DFT results

Crystal & Symmetry & Case & Functional & Remark & Surface energy [J/m²] \\
\hline
LaNi2Ga & R-3m & (11-20) surface, 12.4 Å film & HSEsol & doubtful: it includes the strain energy of another functional's geometry & 1.47 \\